Computed values

1. vacuum-separated Hf0.5Zr0.5O2 (-111) slab containing 6 cation layers and constructed from the monoclinic structure (space group P21/c), Hf and Zr in alternate planes, bare, doped with 2 Sc for Hf and 1 O vacancy per 44 Å² cell, dopants in the outermost cation layer: LDA on r²SCAN+rVV10 geometries (remark: the same calculation in r2SCAN+rVV10 missed its lab check) scandium segregation energy relative to the mid-slab position, negative values favorable -0.726 eV per Sc
2. a free-standing (0001) film of 7 cation layers cut from wurtzite (P63mc) GaN, 2×2 cell, with 3 × (OH⁻ added on the positive face and H⁺ added on the negative face), doped with 1 Sc for Ga per 35 Å² cell, dopants in the outermost cation layer at the polarization's negative face: r²SCAN on r²SCAN+rVV10 geometries (remark: the same calculation in r2SCAN+rVV10 missed its lab check) scandium segregation energy relative to the mid-slab position, negative values favorable 0.062 eV per Sc